When Ru2NiAl2 [I4mm] is calculated with PET-OMat-S (machine-learned potential), the C44 is 121.6 GPa, the Poisson's ratio (Voigt–Reuss–Hill average) is 0.307, the longitudinal wave speed cL in a polycrystal is 6.184 km/s, the transverse wave speed cT in a polycrystalline solid is 3.261 km/s and the Debye characteristic temperature from elastic data is 460.7 K.